DFT results

[HSE] cubic Ag1 Cl6 Cs2 Y1 in Fm-3m: computed least direct gap = 5.71 eV, computed band gap with spin-orbit coupling = 5.37 eV
[r2SCAN+rVV10] tetragonal As1 Br1 K4 in I4_1/amd: mean Bader basin volume (K) = 26.6 Å³, mean Bader basin volume (As) = 70.8 Å³, mean Bader basin volume (Br) = 53.0 Å³